1. (1-102) surface of α-Al2O3 with 4.1 HF per nm² adsorbed on the clean surface, periodic surface cell, 1.22 nm² in area: r²SCAN+rVV10 (remark: from a provisional projection) mean ICOHP of the intact O–Al back bonds before modification, for surface O bonded to 1 H of the added atoms -5.51 eV, average O-Al back-bond ICOHP after surface modification (unbroken bonds, surface O with 1 added H) -4.03 eV